crystal & symmetry & system & functional & remark & result \\
\hline
densified a-SiO2 & - & one HCl molecule, at one cell's lowest site, centred 2.73 Å from the nearest atom of the undisturbed glass, closest contact H to O 1.70 Å, at rest & r2SCAN+rVV10 & the glass is a bond-switching model; for the intact gas, which may also react with the glass & highest harmonic eigenfrequency of the guest with the glass immobilised 2550 cm-1; 2nd highest harmonic vibrational wavenumber of the guest in the rigid glass 620 cm-1; 3rd highest harmonic frequency of the guest (host atoms fixed) 370 cm-1; guest harm. vib. freq. (4th highest, glass fixed) 170 cm-1; guest harm. vib. freq. (5th highest, glass fixed) 150 cm-1; guest harm. vib. freq. (6th highest, glass fixed) 120 cm-1 \\
organosilicate glass (SiCOH) with one methyl group to each Si (modelled as Si22C22O33H66) & - & one Xe atom, at one cell's lowest site, centred 2.01 Å from the nearest atom of the undisturbed glass, closest contact Xe to H 2.94 Å & PBE0-D3(BJ) on r2SCAN+rVV10 geometries & not checked against measurements; the glass is a bond-switching model & E_sol (vs. free gas, < 0 if bound) -0.15 eV \\
fluorinated (-111) face of monoclinic-phase HfO2 carrying 18.3 fluorine atoms per square nanometer & - & intact adsorbed HCOOH, coverage 0.76 per nm² & r2SCAN on r2SCAN+rVV10 geometries & the surface is metastable, as it has a lower form; a bond of the surface opens & vacuum level (VL) shift due to the adsorbate, referenced to the adsorbate-free surface -0.55 eV \\
bare (110) face of molybdenum & - & tricarbonyl(cycloheptatriene)molybdenum adsorbed on a full inhibitor layer of aniline (bound by aniline → C6H6N* + ½ H2; 2.6 per nm²), 1.54 nm² cell & r2SCAN+rVV10 & not checked against measurements & adsorption energy for molecular (undissociated) adsorption, negative if favourable -0.75 eV \\
Ta/N co-substituted polar orthorhombic HfO2, Ta at 3.12% of the cation sublattice and N at 1.56% of the anion sublattice & - & stress-free, one quasi-random Hf31TaO63N cell, uniform polarization reversal with the polar and spacer layers swapping roles & r2SCAN & the same calculation in r2SCAN+rVV10 missed its lab check; another path to the same state is lower; real films switch at far lower fields & Ec,int from the path's maximum slope, forward direction 19.5 MV/cm; Ec,int from the path's maximum slope, backward direction 17.5 MV/cm \\
TiN & Fm-3m & Fe on N's site & PBEsol on r2SCAN geometries & not checked against measurements & Fe impurity formation energy, referenced to bulk Fe and N2 6.60 eV \\
FeSi-type cobalt monosilicide & - & tantalum at the cobalt position (Ta_Co) & RPBE & not checked against measurements & lowest eigenvalue of the elastic dipole tensor (positive for lattice expansion) 16.5 eV; P2, elastic dipole tensor eigenvalue with P1 ≤ P2 ≤ P3 (positive for expansion) 16.5 eV; elastic dipole tensor, max. principal value (> 0 for expansion) 21.3 eV \\
Be on B's site in free-standing monolayer h-BN & - & - & HSE06 & depends on the cell's size; the conduction band edge is a weakly bound state; such values missed their lab check & donor level (+/0) below Ec 6.10 eV \\
gaseous Ta(NtBu)F3⁺ & - & doublet, cation of: (tert-butylimido)trifluorotantalum & ωB97X-D3(BJ) & - & Ta–N distance 1.849 Å; distance from central Ta to ligand F 1.836 Å; minimum F-Ta-F angle 107 degrees; max. bond angle F-Ta-F 114 degrees; smallest angle between Ta–F and Ta–N bonds at the same Ta atom 107 degrees; largest F–Ta–N bond angle 108 degrees \\
hydroxylated α-Al2O3(0001) (15.3 bridging OH/nm²) & - & C atom (in C8H10O2Ru; bonded to 3 C and Ru; one of 2 alike) of the adsorbed product of the step Ru(dmbd)(CO)3 → Ru(dmbd)(CO)2* + CO (dmbd = 2,3-dimethylbutadiene), coverage 0.73 per nm² & HSE06 ΔSCF on r2SCAN+rVV10 geometries & its lab check passed, but had no case like this; the product may have lower forms & EB(C 1s) (adsorbate-free surface E_vac = 0, calibrated to one experimental line) 289.92 eV \\
uncovered Mo(110) compared with a NH2/NH3 (3:1)-terminated AlN(0001) surface, one group per top Al atom & - & initial uptake of tetrakis(dimethylamido)molybdenum with no inhibitor, precursor at 10 Pa & transition-state theory on optB88-vdW//r2SCAN+rVV10 (no better than guessing on published processes) & r2SCAN+rVV10 missed its lab check on sticking probabilities; first steps on ideal surfaces, not a film's selectivity; this approach missed its lab check on selectivity; uptake on AlN may be too low; uptake on Mo(110) may be too high & log10[uptake rate on Mo(110) / uptake rate on AlN] at 150 °C 18.6; log10[uptake rate on Mo(110) / uptake rate on AlN] at 250 °C 16.7; log10[uptake rate on Mo(110) / uptake rate on AlN] at 350 °C 15.3 \\
scission of surface-bound CHCHO into surface-bound HCO and CH on Ru(10-11) & - & - & harmonic transition-state theory on rev-vdW-DF2 & this method missed its lab check on barriers & log10 of the forward rate constant in s⁻¹ at 200 °C 7.3; log10 of the forward rate constant in s⁻¹ at 300 °C 8.4; log10 of the forward rate constant in s⁻¹ at 400 °C 9.2; 300 °C reverse rate constant per site at unit coverages, log10(k/s⁻¹) -0.3 \\
Ta(110)-supported Sb2 cluster & - & lowest form found, unreacted with the surface & RPBE & the same calculation in r2SCAN+rVV10 missed its lab check & −E_form per atom of the adsorbed cluster, relative to isolated adatoms (positive = stable) -0.02 eV; detachment energy of one atom to an isolated adatom -0.04 eV; cluster binding energy per atom with respect to atoms in vacuum (> 0 if bound) 3.98 eV \\
(001)-oriented CuCl2 surface & - & reaction Cu* + 2 Cl* + HI(g) → Cu vacancy + CuClI(g) + HCl(g) at a top Cu atom (originally bonded to 4 Cl), 1.67 nm² cell & r2SCAN+rVV10 & this method missed its lab check on which materials etch; a lower magnetic state may exist & overall reaction energy per atom removed 3.15 eV \\
the gas-phase dissociation MgCl(OSiMe3) → MgCl + OSiMe3 & - & - & r2SCAN-D4//ωB97X-D3(BJ) & not checked against measurements & bond cleavage energy at 0 K 4.68 eV \\
gaseous Sn(OH)(OiPr) & - & name: hydroxo(isopropoxo)tin & binary-encounter-Bethe (BEB) theory on Hartree-Fock orbitals with an ωB97M-V threshold & not checked against measurements & total electron ionization cross section at 70 eV 14.6 Å²; total electron ionization cross section at 100 eV 14.4 Å²; total electron ionization cross section at 200 eV 11.6 Å²; total electron ionization cross section at 500 eV 6.86 Å²; total electron ionization cross section at 1000 eV 4.18 Å² \\